First-principles data

We ran r²SCAN on the (0001) surface of Zr5Al2C3 (R-3m, rhombohedral) (remark: on the Zr side of (0001), next to Zr) and found that its energy of H2's fragments side by side in r2SCAN is -2.58 eV.

When the (10-12) surface of La2GdO3 (P-3m1, trigonal) is calculated with r²SCAN (remark: on (10−12), next to Gd and La), the energy of H2's fragments side by side in r2SCAN is -1.16 eV.

We ran r²SCAN on the (010) surface of TaNb2W2 (Cmcm, orthorhombic) (remark: on the Nb side of (010), next to Nb) and found that its energy of H2's fragments side by side in r2SCAN is -1.95 eV.

We ran r²SCAN on the (100) surface of Ca5Ga2N4 (Cmce, orthorhombic) (remark: on (100), nearest to Ca and Ga) and found that its energy of H2's fragments side by side in r2SCAN is -1.45 eV.

We ran r²SCAN on the (001) surface of stannite Cu2BeSnS4 (remark: on (001), next to Cu and S) and found that its energy of H2's fragments side by side in r2SCAN is 1.52 eV.

When the (001) surface of Ti4TaN4 (I4/m, tetragonal) is calculated with r²SCAN (remark: on (001), next to Ta and Ti), the energy of H2's fragments side by side in r2SCAN is -0.50 eV.

We ran r²SCAN on the (100) surface of CuGeAsS (Pmn21, orthorhombic) (remark: on (100), next to As and Ge) and found that its energy of H2's fragments side by side in r2SCAN is -0.66 eV.

When the (0001) surface of Zr3Al3C5 (P63/mmc, hexagonal) is calculated with r²SCAN (remark: on the Al side of (0001), next to Al), the energy of H2's fragments side by side in r2SCAN is -1.24 eV.

When the (0001) surface of InRu2O6 (P-3m1, trigonal) is calculated with r²SCAN (remark: on (0001), next to In and O), the energy of H2's fragments side by side in r2SCAN is -1.54 eV.

When the (210) surface of FeB-type YPt is calculated with r²SCAN (remark: on (210), next to Pt and Y), the energy of H2's fragments side by side in r2SCAN is -0.92 eV.

When the (121) surface of YMn2B6 (Immm, orthorhombic) is calculated with r²SCAN (remark: on (121), next to B, Mn and Y), the energy of H2's fragments side by side in r2SCAN is -0.65 eV.

We ran r²SCAN on the (110) surface of FeTaO4 (I41md, tetragonal) (remark: on (110), next to Fe, O and Ta) and found that its energy of H2's fragments side by side in r2SCAN is 0.15 eV.

We ran r²SCAN on the (10-14) surface of LaLuO2 (R-3m, rhombohedral) (remark: on (10−14), next to La and Lu) and found that its energy of H2's fragments side by side in r2SCAN is -1.33 eV.

When the (11-1) surface of Mg7Pd2Ga2 (C2/m) is calculated with r²SCAN (remark: on (11−1), next to Mg and Pd), the energy of H2's fragments side by side in r2SCAN is -0.53 eV.

When the (102) surface of AgMg2GaS4 (I-42m, tetragonal) is calculated with r²SCAN (remark: on (102), next to Mg and S), the energy of H2's fragments side by side in r2SCAN is 0.75 eV.

When the (101) surface of CuZn2AlS4 (I-42m) is calculated with r²SCAN (remark: on (101), next to Cu, S and Zn), the energy of H2's fragments side by side in r2SCAN is -0.32 eV.

We ran r²SCAN on the (111) surface of CaRuO4 (Pbcn) (remark: on (111), next to O) and found that its energy of H2's fragments side by side in r2SCAN is -1.84 eV.

When the (001) surface of Sr2Co4GaSi3 (P4mm) is calculated with r²SCAN (remark: on the Sr side of (001), next to Si and Sr), the energy of H2's fragments side by side in r2SCAN is -0.56 eV.

We ran r²SCAN on the (112) surface of Cu5Sn2Te7 (C2, monoclinic) (remark: on the Te side of (112), next to Cu and Te) and found that its energy of H2's fragments side by side in r2SCAN is 0.54 eV.

We ran r²SCAN on the (111) surface of Mn2Co21B6 (Fm-3m, cubic) (remark: on the MnB3 side of (111), next to Co and Mn) and found that its energy of H2's fragments side by side in r2SCAN is -0.65 eV.

We ran r²SCAN on the (0001) surface of CeCuGeH (P-3m1, trigonal) (remark: on the Cu side of (0001), next to Cu and Ge) and found that its energy of H2's fragments side by side in r2SCAN is -0.36 eV.

We ran r²SCAN on the (001) surface of Sr20Ta8O39 (P1) (remark: on the SrO side of (001), next to O, Sr and Ta) and found that its energy of H2's fragments side by side in r2SCAN is 0.06 eV.

When the (11-20) surface of Co2AlSi2 (P-3m1, trigonal) is calculated with r²SCAN (remark: on (11−20), next to Al and Co), the energy of H2's fragments side by side in r2SCAN is -1.00 eV.

We ran r²SCAN on the (111) surface of Sc2GaAs (Cmcm, orthorhombic) (remark: on (111), next to Ga and Sc) and found that its energy of H2's fragments side by side in r2SCAN is -0.93 eV.